Simulation summary

SiGe7 [P-43m] by r²SCAN -> computed E_g 0.49 eV
NbZrS2Te2, sheet, +2.4% biaxial strain in its plane by r2SCAN+rVV10 -> computed E_g 0.00 eV
InGa3Se2S2 [P3m1], +3% uniaxial strain parallel to [1-100] by PBE0@PBE -> computed E_g 2.10 eV
SnHfSSe3, isolated sheet by HSE (remark: doubtful: the run may have ended in a false, metastable or unconverged electronic or spin state) -> computed E_g 0.00 eV